Compound & Space group & Case & Method & Remark & Calculated band gap [eV] & observed \\
\hline
Pd$_{2}$AgSn & P4/mmm & - & DFT-HSE06 & - & 0.0 & - \\
HfMoS$_{4}$ & R3m & - & r²SCAN+D3(BJ) & - & 0.0 & - \\
CsAlC$_{2}$S$_{6}$ & R$\bar{3}$ & - & DFT-PBEsol & - & 1.0 & - \\
chalcopyrite ZnSiP2 & I-42d & - & MS0 & - & 1.9 & band gap = 2.07 eV (chalcopyrite, pseudodirect) \\
AuHS & Aem2 & - & GW (G0W0 from PBEsol) & doubtful: the step to a band edge, which was taken from another method's bands, may not hold here & 2.6 & - \\
Al$_{2}$CS & P$\bar{4}$m2 & external pressure of 1.5 GPa & GW (G0W0 from r²SCAN) & - & 1.4 & - \\
NaMgAs & F$\bar{4}$3m & using the NaMgSb cell parameters & DFT-HSE06 & - & 0.8 & - \\
HfTiNbAu & P4mm & - & M06-SX & - & 0.0 & - \\
CuAuZnGeSe$_{4}$ & I$\bar{4}$ & - & DFT-PBEsol & - & 0.0 & - \\
MgCN2 & Pnma & - & rMS-RPBEl & - & 4.8 & - \\
PbGe$_{5}$ & Imm2 & - & DFT-HSE06 & - & 0.0 & - \\
Cs$_{2}$ScAlTe$_{4}$ & C2 & +3% equibiaxial strain in (001) & SOGGA11 & doubtful: it relaxed to a cell whose proportions differ from the given one's by over 8% & 2.1 & - \\
MgHg$_{2}$Se$_{2}$Te & Cmc2$_{1}$ & - & DFT-HSE06 & - & 0.4 & - \\
ordered BiTe$_{0.5}$S$_{0.5}$ & R3m & - & DFT-HSE06 & - & 0.0 & - \\
Li$_{2}$HgBr$_{2}$I$_{2}$ & P1 & - & TM & - & 2.4 & - \\
Mg$_{2}$CdZnTe$_{4}$ & Cm & uniaxial [010] strain of -1.5% & DFT-HSE06 & - & 2.3 & - \\
Co$_{2}$In$_{2}$Ge & P$\bar{3}$m1 & - & DFT-PBEsol & - & 0.0 & - \\
L12 TaCo3 & Pm-3m & - & vdW-DF3-opt1 & - & 0.0 & - \\
TiCo3 & R-3m & - & r²SCAN+rVV10 & doubtful & 0.0 & - \\
Pt$_{3}$S$_{4}$Te$_{2}$ & C2/m & - & r²SCAN+D3(BJ) & - & 0.2 & - \\
GeTe & Cmcm & - & DFT (LDA) & - & 0.0 & GeTe (R3m): optical gap = 0.8 eV (crystalline, approximate absorption edge, probably Burstein-shifted above the true gap) \\
CsRb2At3 & P-3m1 & -0.5% biaxial strain in the (0001) plane & DFT-HSE06 & - & 3.9 & - \\
CsRbHgGeSe$_{4}$ & I222 & - & DFT (LDA) & - & 1.4 & - \\
In4BP5 & R3m & - & r²SCAN+D3(BJ)-ATM & - & 0.0 & - \\